| Compound | Symmetry | System | lab value | Functional | Remark | Result |
|---|---|---|---|---|---|---|
| triclinic SiO₂ (silicon(IV) oxide) | P1 | - | SiO2 (quartz, P3121): refractive index = 1.544 (at 589 nm, birefringent) | DFT (r2SCAN) | - | photon energy at which the absorption coefficient reaches 10 μm⁻¹ 8.584 eV; reflectance at 589 nm 3.035 %; index of refraction at 589 nm 1.422; imaginary part of the refractive index at 589 nm 0.000; index of refraction at 193 nm 1.528; imaginary part of the refractive index at 193 nm 0.000 |
| Mo2Mn2VCo | C2/m | - | - | LDA (VWN) | - | calculated Eg 0.0 eV |
| orthorhombic Sr₂HfS₄ (strontium hafnium sulfide) | Pbam | (1 0 0) slab, 14.6-Å-thick slab | - | DFT (r2SCAN) | - | E_vac − E_CBM 3.4 eV |
| tetragonal CaRh₂Ge₂ (calcium rhodium germanide) | P4/nmm | - | - | DFT (r2SCAN) | - | atomic volume 18 Å³/atom |
| CrGa3 | P42/mnm | neutral Ga vacancy (2-fold site), 32-atom cell | - | DFT (PBEsol) | doubtful: the moment doesn't fit the electron count, so bands are partly filled on this k-mesh | net μ_spin per cell 0.853 Bohr magnetons; highest spin moment of any atom 0.288 Bohr magnetons |
| Nb6RuAu | Pm-3 | neutral Ru vacancy, 32-atom cell | - | DFT (PBEsol) | - | DOS within ~0.4 eV of EF 0.992 states/eV per atom |
| monoclinic La₆Co₂N (lanthanum cobalt nitride) | C2/m | - | - | BEEF-vdW | doubtful: it includes the strain energy of another functional's geometry | heat of formation -0.3 eV atom⁻¹ |
| InBi4Te7 | P-3m1 | W substituting for Bi (site 1 of 2), 25% W | - | WC | - | DOS within ~0.4 eV of EF 0.461 states/eV per atom |
| tetragonal Rb₂PdH₄ (rubidium palladium hydride) | P4₂/mnm | (1 0 0) slab, 11.6-Å-thick slab | - | HISS | - | E_vac − E_CBM 1.1 eV |
| hexagonal MoNiAs (molybdenum nickel arsenide) | P-62m | (10-10) slab, 5.2-Å-thick slab | - | DFT (r2SCAN) | - | DOS within ~0.2 eV of EF 0.940 states/eV per atom |
| Ba2AuCu | Fm-3m | - | - | DFT (r2SCAN) | - | calculated Eg 0.0 eV |
| monoclinic InGa₂As₃ (indium gallium arsenide) | C2 | (1 0 0) slab, 6.1-Å-thick slab | - | SG4 | - | E_vac − E_CBM 4.4 eV |